DFT results

CoCdO2 (space group P4/mmm) by AM05 → computed band gap 0.00 eV
IrTa (space group I41/amd), (101)-oriented surface, 10.6 Å thick film by mBEEF → computed band gap 0.00 eV